crystal & system & theory & remark & ¹¹⁵In C_Q [MHz] \\
\hline
amorphous InGaZnO4 & In atom (bonded to 5 O at 2.08 to 2.27 Å), defect-free, quenched sample 3 & r²SCAN with semicore states & such values missed their lab check, which had only other elements; a learned potential made the glass & -183 \\